{"compound": "MoSi2-type Ti2Pd", "space_group": "I4/mmm", "method": "DFT (r2SCAN)", "a [Å]": 3.101, "lattice parameter c [Å]": 9.937, "experiment": "a = 3.096, c = 10.104 Å (C11b)"}
{"compound": "CNb2Se2", "system": "P atom occupying a C lattice site (P_C) in a sheet, substituted fraction x = 1/9", "method": "DFT (r2SCAN)", "a [Å]": 3.376, "thickness d from the bottommost to the topmost atom [Å]": 5.962, "mean dopant-site bond length (CN = 6) [Å]": 2.487, "relative change in area per atom [%]": 2.507}
{"compound": "ordered GaAs0.25Sb0.75", "space_group": "P-4m2", "method": "DFT (r2SCAN)", "a [Å]": 4.262, "lattice parameter c [Å]": 12.00}
{"compound": "BaCuP3Si2", "space_group": "P21/m", "system": "Pb atom occupying a Si lattice site (Pb_Si), substituted fraction x = 1/8", "method": "DFT (r2SCAN)", "a [Å]": 4.660, "b-axis lattice constant [Å]": 10.33, "lattice parameter c [Å]": 6.967, "mean dopant-site bond length (CN = 4) [Å]": 2.634, "volumetric strain based on volume per atom [%]": 3.792}
{"compound": "beta-Mg2O4Si", "system": "C atom occupying a Si lattice site (C_Si), substituted fraction x = 1/8", "method": "hybrid DFT (HSE06)", "a [Å]": 5.662, "b-axis lattice constant [Å]": 11.52, "lattice parameter c [Å]": 8.237, "volumetric strain based on volume per atom [%]": -0.156}
{"compound": "Al3Ga5Se7Te", "space_group": "P3m1", "system": "P atom occupying a Se lattice site (P_Se) (site 3 of 7), substituted fraction x = 1/21", "method": "r2SCAN+D3(BJ)", "a [Å]": 3.800, "lattice parameter c [Å]": 32.13, "mean dopant-site bond length (CN = 3) [Å]": 2.322, "volumetric strain based on volume per atom [%]": -1.081}
{"compound": "NpSbSe", "space_group": "P4/nmm", "system": "As substituting for Se, 1 in 8", "method": "DFT-PBEsol", "a [Å]": 4.101, "lattice parameter c [Å]": 8.415, "mean dopant-site bond length (CN = 5) [Å]": 2.910, "volumetric strain based on volume per atom [%]": -0.450}
{"compound": "AlCu2Ti", "space_group": "Fm-3m", "system": "Hg atom occupying an Al lattice site (Hg_Al), substituted fraction x = 1/8", "method": "DFT (r2SCAN)", "a [Å]": 6.007, "mean dopant-site bond length (CN = 8) [Å]": 2.687, "volumetric strain based on volume per atom [%]": 1.187}